{"formula": "Ca2HfZrAs4", "sg": "P2/m, No. 10", "xc": "HISS", "lowest zone-centre optic mode frequency (negative when imaginary) [cm⁻¹]": 76.70}
{"formula": "HfRhNiCu", "sg": "Pmmm, No. 47", "case": "+1.6% biaxial strain in the (001) plane", "xc": "hybrid DFT (HSE06)", "lowest zone-centre optic mode frequency (negative when imaginary) [cm⁻¹]": 124.0}